Calculated properties

aluminium antimonate (AlSbO$_{4}$) (I4$_{1}$md) (pair: Al Sb) was studied in a learned potential, where its ML-potential energy change for the most favourable interchange of two atoms (ML-relaxed cells, not DFT-relaxed) equals 0.75 eV and its MLIP energy of the most stable alternative ordering relative to the crystal (smallest cells, or any cell if clearly below the crystal, relaxed with the MLIP but not DFT) equals -8 meV atom⁻¹.